Calculated properties

Q: What does PBEsol give for Ag_Pd (next to 3 Co, 3 Ni and 6 Pd) in CoPd2Ni4 (R3m, No. 160) (dopant: Ag, 25%)?
A: The average DOS within approximately ±0.4 eV of the Fermi level is 1.384 states/eV per atom, the spin polarisation near the Fermi level is -62.22 %, the total magnetic moment per cell is 9.443 μ_B and the maximum atom-resolved spin moment is 1.845 μ_B.

Q: What does r2SCAN give for the (101) surface of Sc3CuAl2 (P4/mmm) (12.3 Å film)?
A: The mean nearest-neighbour (NN) spacing is 2.767 angstrom, the film thickness measured between the outermost atomic centers is 11.29 angstrom and the shortest interatomic contact is 2.613 angstrom.

Task: estimate the LDA result for TaNbMo2As8 (Pm, No. 6).
Answer: average DOS within approximately ±0.4 eV of the Fermi level 0.369 states/eV per atom

Q: What does LDA give for neutral Sn_S (site 3 of 3) in Zr2Sn2S3Se5 (P3m1, No. 156) (36-atom supercell, elemental reference states) (remark: doubtful: it includes the strain energy of another functional's geometry)?
A: The formation energy is 3.73 eV.

Q: What does HSE06 give for the (100) UAsS surface (P4/nmm, No. 129) (film thickness 9.5 Å) (remark: doubtful: it includes the strain energy of another functional's geometry)?
A: The surface energy γ is 0.90 J m⁻².

Task: estimate the r2SCAN result for neutral V_Mn in Cu2Sb-type MnAlGe (P4/nmm, No. 129) (24-atom supercell).
Answer: average DOS within approximately ±0.4 eV of the Fermi level 0.334 states/eV per atom, spin polarisation near the Fermi level 12.72 %, total magnetic moment per cell 17.1 μ_B and maximum atom-resolved spin moment 2.849 μ_B

Q: What does optPBE-vdW give for the (10-11) PtPd2Te6 surface (R-3, No. 148) (film thickness 11.3 Å)?
A: The workfunction is 5.00 eV.

Task: estimate the r²SCAN+SOC result for Cd substituting for La in La2CuO4 (Cmce) (1 in 8) (remark: doubtful: the average over energy may be far from the value at the Fermi level itself, and can even change the other way).
Answer: average DOS within approximately ±0.4 eV of the Fermi level 0.153 states/eV per atom